DFT results

According to PET-OMat-S (machine-learned potential), α-cristobalite SiO₂ in No. 92 (ε_biax = +1% in the (100) plane) has an energy difference ΔE with respect to the unstrained lattice of 0.221 meV per atom and an average in-plane stress (tensile positive) of 0.393 GPa.
According to PBEsol, ordered MgSe₀.₂Te₀.₈ in No. 119 (-3% (001) biaxial strain, out-of-plane dimension fixed) has an energy difference ΔE with respect to the unstrained lattice of 15.95 meV per atom and an average in-plane stress (tensile positive) of -2.819 GPa.
At the PBEsol level, AlB₂P₃ in No. 156 (uniaxial [0001] strain of +0.75%) shows an energy difference ΔE with respect to the unstrained lattice of 0.692 meV per atom and a uniaxial stress (tension positive) of 1.976 GPa.
At the PBEsol level, FrLi₃S₂ in No. 164 (ε_biax = +2% in the (101̄0) plane) shows an energy difference ΔE with respect to the unstrained lattice of 0.920 meV per atom and an average in-plane stress (tensile positive) of 0.221 GPa.
According to mBEEF, Cs₂Sr₂PBi in No. 99 (+3% (100) biaxial strain, out-of-plane dimension fixed) has an energy difference ΔE with respect to the unstrained lattice of 8.948 meV per atom and an average in-plane stress (tensile positive) of 1.060 GPa.
At the LDA level, Pb₃SnO₆ in No. 148 (uniaxial [112̄0] strain of -1%) shows an energy difference ΔE with respect to the unstrained lattice of 0.617 meV per atom and a uniaxial stress (tension positive) of -1.408 GPa.
At the PBEsol level, D023 Pd₃In (+2% (100) biaxial strain, out-of-plane dimension fixed) shows an energy difference ΔE with respect to the unstrained lattice of 13.70 meV per atom and an average in-plane stress (tensile positive) of 6.652 GPa.
At the MEAM (force field) level, B2 CoAl in No. 221 (under +4.5% shear between [001] and [110]) shows an energy difference ΔE with respect to the unstrained lattice of 10.37 meV per atom and a σ_shear of 6.361 GPa.
At the MACE-MPA-0 (machine-learned potential) level, PdSe₂F in No. 20 (+3% strain along [100], no Poisson relaxation) shows an energy difference ΔE with respect to the unstrained lattice of 2.730 meV per atom and a uniaxial stress (tension positive) of 1.351 GPa.
According to r2SCAN+rVV10, AgCuAl₂O₄ in No. 187 (ε_biax = -2.4% in the (0001) plane) has an energy difference ΔE with respect to the unstrained lattice of 15.54 meV per atom and an average in-plane stress (tensile positive) of -10.53 GPa.
At the PBEsol level, ordered Sn₀.₁Ge₀.₃Si₀.₆ in No. 44 (+3% (100) biaxial strain, out-of-plane dimension fixed) shows an energy difference ΔE with respect to the unstrained lattice of 22.59 meV per atom and an average in-plane stress (tensile positive) of 5.129 GPa.
According to LDA, Zr₃N₄ in No. 166 (ε_biax = -0.8% in the (0001) plane) has an energy difference ΔE with respect to the unstrained lattice of 2.237 meV per atom and an average in-plane stress (tensile positive) of -3.782 GPa.
According to PET-OMat-S (machine-learned potential), YFe₂Ga₂C in No. 123 (ε_biax = +1.5% in the (001) plane) has an energy difference ΔE with respect to the unstrained lattice of 5.875 meV per atom and an average in-plane stress (tensile positive) of 4.322 GPa.
According to PBEsol, BeO in No. 136 (ε_biax = +4.5% in the (110) plane) has an energy difference ΔE with respect to the unstrained lattice of 39.76 meV per atom and an average in-plane stress (tensile positive) of 18.68 GPa.
According to PET-OMat-S (machine-learned potential), Y2C3N6 in C2/m (+2.4% biaxial strain in the (001) plane, other dimensions held) has an energy difference ΔE with respect to the unstrained lattice of 7.975 meV per atom and an average in-plane stress (tensile positive) of 3.905 GPa.
According to Stillinger-Weber (force field), CdZn₆S₇ in No. 160 (under +3.6% shear between [112̄0] and [0001]) has an energy difference ΔE with respect to the unstrained lattice of 2.035 meV per atom and a σ_shear of 0.919 GPa.
According to PBEsol, SrNiTeO6 in P312 (+3.6% biaxial strain in the (0001) plane, other dimensions held) has an energy difference ΔE with respect to the unstrained lattice of 31.72 meV per atom and an average in-plane stress (tensile positive) of 9.968 GPa.
According to EAM (force field), Na in Im-3m (-1.5% biaxial strain in the (111) plane) has an energy difference ΔE with respect to the unstrained lattice of 0.916 meV per atom and an average in-plane stress (tensile positive) of -0.251 GPa.
At the optB88-vdW level, Mg2SeTe in R-3m (+0.5% uniaxial strain along [1-100]) shows an energy difference ΔE with respect to the unstrained lattice of 0.167 meV per atom and a uniaxial stress (tension positive) of 0.442 GPa.
According to r²SCAN, Cs₂ThBr₅I in No. 107 (+1.6% strain along [100], no Poisson relaxation) has an energy difference ΔE with respect to the unstrained lattice of 0.530 meV per atom and a uniaxial stress (tension positive) of 0.242 GPa.
At the N12 level, Al2BAs3 in P3m1 (+1% uniaxial strain along [0001], other dimensions held) shows an energy difference ΔE with respect to the unstrained lattice of 1.119 meV per atom and a uniaxial stress (tension positive) of 1.971 GPa.
According to rigid-ion Morse (force field), 2H-CuAlO₂ in No. 194 (ε_biax = -1% in the (112̄0) plane) has an energy difference ΔE with respect to the unstrained lattice of 3.469 meV per atom and an average in-plane stress (tensile positive) of -5.799 GPa.
At the PBEsol level, half-Heusler ScAuSn (-3% strain along [001], no Poisson relaxation) shows an energy difference ΔE with respect to the unstrained lattice of 10.46 meV per atom and a uniaxial stress (tension positive) of -5.045 GPa.
At the EAM (force field) level, ordered Ta₅Mo₀.₅W₀.₅ in No. 12 (ε_biax = -1.5% in the (001) plane) shows an energy difference ΔE with respect to the unstrained lattice of 8.162 meV per atom and an average in-plane stress (tensile positive) of -5.015 GPa.
According to PBEsol, ordered PbZr₀.₅Ti₀.₅O₃ in No. 8 (ε_biax = -1.5% in the (010) plane) has an energy difference ΔE with respect to the unstrained lattice of 4.436 meV per atom and an average in-plane stress (tensile positive) of -3.573 GPa.
According to vdW-DF3-opt2, RbBrF₂ in No. 194 (under +1.5% shear between [0001] and [11̄00]) has an energy difference ΔE with respect to the unstrained lattice of -0.039 meV per atom and a σ_shear of -0.033 GPa.
At the PET-MAD-S 1.6 (machine-learned potential) level, HgZn4STe4 in R3m (+0.5% uniaxial strain along [1-100]) shows an energy difference ΔE with respect to the unstrained lattice of 0.146 meV per atom and a uniaxial stress (tension positive) of 0.318 GPa.
According to r²SCAN, stannite Cu₂ZnGeTe₄ (uniaxial [110] strain of -4.5%) has an energy difference ΔE with respect to the unstrained lattice of 12.79 meV per atom and a uniaxial stress (tension positive) of -3.414 GPa.
At the MEAM (force field) level, L12 Fe₃Pt in No. 221 (ε_biax = -1.2% in the (110) plane) shows an energy difference ΔE with respect to the unstrained lattice of 3.524 meV per atom and an average in-plane stress (tensile positive) of -3.740 GPa.
At the GFN1-xTB (tight binding) level, SnSiGe2 in R3m (-3% biaxial strain in the (0001) plane) shows an energy difference ΔE with respect to the unstrained lattice of 18.18 meV per atom and an average in-plane stress (tensile positive) of -3.784 GPa.
According to rVV10, 3R-MoSe2 in R3m (-2% uniaxial strain along [11-20]) has an energy difference ΔE with respect to the unstrained lattice of 4.134 meV per atom and a uniaxial stress (tension positive) of -3.179 GPa.
At the r²SCAN level, scheelite-type YVO₄ (uniaxial [001] strain of -1%) shows an energy difference ΔE with respect to the unstrained lattice of 0.625 meV per atom and a uniaxial stress (tension positive) of -1.714 GPa.